Computed values

- W2Mo3Si3 in Ibam: r2SCAN bulk elastic modulus 270 GPa
- MgCoRuO6 in #163: r²SCAN+U bulk elastic modulus 141 GPa